First-principles data

Compound & System & Method & Remark & Result \\
\hline
pristine RuAl (110) facet & surface Ru atom (bonded to 6 Al and 4 Ru, and to O of the adsorbate; 0.1 Å above the adsorbate-free surface's top heavy atom) beside intact adsorbed H2O, adsorbed at an areal density of 1.00/nm² & PBEsol ΔSCF on r²SCAN+rVV10 geometries & its lab check passed, but had no case like this; its calibration, in a metal, may not carry over & Ru 3d5/2 XPS peak position on a Fermi-referenced binding-energy scale calibrated with one measured line 278.80 eV \\
the gas-phase dissociative electron attachment e⁻ + SnMe3(SiH3) → SnMe3⁻ + SiH3 & - & B2GP-PLYP-D3(BJ)//ωB97X-D3(BJ) & not checked against measurements & thermodynamic energy threshold E$_{thr}$ at 0 K 1.32 eV \\
C interstitial at the asymmetric Σ23 (5 $\bar{1}$4 3)/($\bar{5}$ $\bar{1}$3 6) grain boundary in bcc Mo (40.5° misorientation) & ML-potential energy ranking 3 of 82 (1 = lowest energy), solute loading 0.66 atoms per nm² & r2SCAN & - & nearest-neighbour C–Mo spacing (minimum) 2.06 Å; Q$_{Bader}$ of solute C -1.53 e; V$_{Voronoi}$(C solute) 9.7 Å^3 \\
initial complex formed by AlH(CH$_3$)$_2$ and SiH$_2$Cl$_2$ en route to AlH(SiHCl$_2$)(CH$_3$) and CH$_4$ via gas-phase silylation & multiplicity = 1 & ωB97X-D3(BJ) & - & d(H–C) for the bond formed by the reaction 3.90 Å; Mayer bond order (MBO) of the H–C bond created during the reaction 0.00 \\
Si(100)-(2×1):H (one H on each dimer atom) with 6.8 H per nm² replaced by Br & periodic surface cell, 1.18 nm² in area & r²SCAN+rVV10 & - & mean net atomic charge (Bader) of added Br with 1 Si neighbours -0.68 e; d_Br-Si (avg.), added Br bound to 1 Si 2.221 Å \\
the gas-phase reaction PH2(OEt) → PH3 + MeCHO & - & transition-state theory on ωB97M(2)//PBE0-D3(BJ) & not checked against measurements & log10 of the first-order rate coefficient at the high-pressure limit, in s⁻¹, at 200 °C -23.0; log10 of the first-order rate coefficient at the high-pressure limit, in s⁻¹, at 300 °C -16.6; log10 of the first-order rate coefficient at the high-pressure limit, in s⁻¹, at 400 °C -12.1 \\
zinc-blende BAs & Cr incorporated on the B sublattice, defect charge +1, spin moment 2 μ$_B$, concentration 1·10²⁰ cm⁻³, RTA solution at T = 300 K, neglecting scattering by free electrons and holes & PBEsol (partly with r²SCAN force constants) + T-matrix and Boltzmann transport & the same calculation in r2SCAN missed its lab check on dopants that give free carriers; leaves out scattering by the defect's spin or reorientation; from a small supercell, whose images affect the defect strongly & phonon frequency at 50% cumulative lattice thermal conductivity 3.1 THz; phonon mean free path at 50% cumulative thermal conductivity 170 nm \\
orthorhombic Hf$_{0.5}$Zr$_{0.5}$O$_2$(100)/amorphous SiO$_2$ stack & O atom (bonded to 1 Si at 1.60 Å and 1 Zr at 2.06 Å with an angle of 103°; 2.6 Å from the defect's centre; 0.9 Å into the amorphous SiO2 from the interface) at interstitial H (charge -1; 1.1 Å into the orthorhombic Hf0.5Zr0.5O2 from the interface) in a stack & r²SCAN ΔSCF on HSE06 geometries & atoms' shifts narrowly missed their lab check; one small model of the interface; the alloy is an ordered stand-in & ΔE$_B$(O 1s) relative to the same atom in the defect-free system -0.23 eV \\
C dangling bond (backed by three Si) with added NH2 near the interface of SiO2 on the polar faces of 4H-SiC & 0.9 Å from the SiO$_2$/4H-SiC(000$\bar{1}$) C-face interface (interface 2), on the 4H-SiC side & HSE06 & one site in one model & total spin magnetization in charge state 0 0.00 μ_B \\
Si(OSiH$_3$)(SiH$_3$)$_2$-SiH$_3$ + HF$_2$⁻ reaction in water (Si-Si cleavage, cluster model of Si under native SiO_x) & microsolvated by 3 extra waters, 1 mol/L etchant, direct reaction without forming an adduct, not the most favorable path found & ωB97M-V/SMD//B3LYP-D4 & this method missed its lab check & Gibbs energy of activation at 25 °C taken as the largest increase from the reactants or any preceding minimum 98.7 kJ/mol \\
polar orthorhombic (Pca21) ZrO$_2$ with Y on 6.25% of the cation sites and compensating vacancies on 1.56% of the O sites & ε$_{biax}$ = -2%, (001) film, one Zr$_{30}$Y$_2$O$_{63}$ SQS, monodomain, axes: 1 long, 3 along P (P = 0 in fluorite) & r2SCAN & not checked against measurements; functionals disagree widely & d$_{33}$,f along the film normal -1.70 pm/V \\
In-Ga-O in the amorphous phase (In:Ga at. ratio 1:2) & O atom (neighbours In at 2.08 Å (which has 5 O), In at 2.13 Å (4 O), In at 2.23 Å (6 O); 3.17 Å from the defect) at an O vacancy (charge +1; the missing O was bonded to 1 In and 2 Ga; nearest metals Ga at 1.7 Å, In at 2.1 Å, Ga at 2.5 Å, In at 3.1 Å and Ga at 3.6 Å) & LAK on r²SCAN geometries & not checked against measurements; a learned potential made the glass; this form is never the stable one in HSE06 & isotropic component of the ¹⁷O hyperfine tensor -22.6 MHz; smallest-magnitude principal component of the oxygen-17 hyperfine interaction -13.8 MHz; principal ¹⁷O hyperfine coupling constant of intermediate magnitude -14.2 MHz; principal ¹⁷O hyperfine coupling constant of largest magnitude -39.9 MHz \\